crystal; functional; specific interface energy γ_i [J m⁻²]
VSi2 on Si(110), with segregated Au; DFT-r2SCAN; 1.58